{"compound": "tetragonal Fe", "space_group": "#139", "system": "neutral lattice vacancy (V_Fe), biaxially strained by -1% in the (001) plane, supercell of 32 atoms, pure-element chemical potentials", "method": "EAM (force field)", "energy of formation [eV]": 0.84, "experiment": "Fe (α, Im-3m): vacancy formation energy = 1.61 eV"}
{"compound": "trigonal TaNbN", "space_group": "#157", "system": "neutral nitrogen monovacancy (V_N) (site 1 of 2), vs. pure elements, 27 atoms/cell", "method": "r2SCAN", "energy of formation [eV]": 3.64}
{"compound": "Sc2SeTe2", "system": "neutral antisite tellurium on the selenium sublattice (Te_Se) in a sheet, vs. pure elements, 35 atoms/cell", "method": "SevenNet-l3i5 (machine-learned potential)", "energy of formation [eV]": 0.97}
{"compound": "monoclinic SnSi2Ge3", "space_group": "#8", "system": "neutral interstitial tin (Sn_i), vs. pure elements, 36 atoms/cell", "method": "PBE", "remark": "doubtful", "energy of formation [eV]": 2.98}